Calculated properties

I4₁md NbAs(103)/C2/c Ta₂O₅(110) interface by r2SCAN+rVV10 => shortest interatomic distance across the interface 2.13 Å, interface dipole potential step ΔV 0.179 eV
P6₂22 NbGe₂(0001)/R3̄c Al₂O₃(0001) interface by r2SCAN+rVV10 => shortest interatomic distance across the interface 2.47 Å, interface dipole potential step ΔV -0.105 eV
R-3m Y2C(10-14) on P4/nmm BiOF(001) by r2SCAN+rVV10 => shortest interatomic distance across the interface 2.22 Å, interface dipole potential step ΔV -0.143 eV
Fm3̄m Cu(110)/R3̄c AlF₃(011̄2) interface by r2SCAN+rVV10 => shortest interatomic distance across the interface 2.04 Å, interface dipole potential step ΔV -0.242 eV
R-3m LaCuO2(01-12) on P-4m2 Si3Ge(110) [diamond structure (100)] by r2SCAN+rVV10 => shortest interatomic distance across the interface 1.65 Å
P6₃/mmc Ti(101̄0)/I4/mmm Ba₂ZrO₄(001) interface by r2SCAN+rVV10 => shortest interatomic distance across the interface 1.94 Å, interface dipole potential step ΔV 3.54 eV
P6/mmm NbB₂(112̄0)/P3₂21 SiO₂(101̄0) interface by r2SCAN+rVV10 => shortest interatomic distance across the interface 1.49 Å
I4₁/amd Sn(100)/P4̄3m Cu₃TaTe₄(110) interface by r2SCAN+rVV10 => shortest interatomic distance across the interface 2.60 Å, interface dipole potential step ΔV -0.0212 eV